RbHf9N10 [P-3m1], (0001) surface plane by r²SCAN -> work function φ 2.52 eV